DFT results

We ran PBE on RbLaIrO4 [I4mm] and found that its DOS within ~0.2 eV of E_F is 0.589 states/eV per atom.
When K6CSe [P-6m2] is calculated with PBE (remark: doubtful), the DOS within ~0.2 eV of E_F is 0.449 states/eV per atom.